Simulation summary

r2SCAN on HSE06 geometries run on alpha-quartz O2Si, S_O–Zr_Si pair, charge -1, spin 1/2, about C1 symmetry, nucleus: S with 1 Si at 2.02 Å and 1 Zr at 2.47 Å, part of the defect, 2.47 Å from the atom with the most spin finished: quadrupole coupling constant (QCC) eQV_zz/h for sulfur-33 = -15.5 MHz, site spin magnetisation (Voronoi-cell integration) = 0.058 electrons
DD-PBE0 on HSE06 geometries run on zincblende GaP, S_P–V_Ga pair, charge 0, spin 1, about C3v symmetry, nucleus: S with 3 Ga at 2.35 Å, part of the defect, 3.81 Å from the atom with the most spin finished: quadrupole coupling constant (QCC) eQV_zz/h for sulfur-33 = 17.0 MHz, site spin magnetisation (Voronoi-cell integration) = 0.009 electrons
HSE06 hybrid DFT run on cubic BN, S_N–V_B pair, charge +1, spin 1/2, about Cs symmetry, nucleus: S with 3 B at 1.88 to 1.89 Å, part of the defect, 2.37 Å from the atom with the most spin (remark: may be spin-contaminated) finished: quadrupole coupling constant (QCC) eQV_zz/h for sulfur-33 = -14.1 MHz, η = 0.05, site spin magnetisation (Voronoi-cell integration) = 0.052 electrons, s contribution to the site's PAW-sphere spin magnetisation = 0.012 electrons, Np↑ − Np↓ in the atom's PAW sphere = 0.032 electrons, integrated d spin density inside the atomic PAW sphere = 0.009 electrons
HSE06 hybrid DFT run on diamond cubic Si, point defect S_Si, charge +1, spin 1/2, about Td symmetry, nucleus: S with 4 Si at 2.44 Å, part of the defect, 2.44 Å from the atom with the most spin finished: quadrupole coupling constant (QCC) eQV_zz/h for sulfur-33 = 0.00 MHz, site spin magnetisation (Voronoi-cell integration) = 0.042 electrons, s contribution to the site's PAW-sphere spin magnetisation = 0.058 electrons, Np↑ − Np↓ in the atom's PAW sphere = -0.020 electrons, integrated d spin density inside the atomic PAW sphere = 0.001 electrons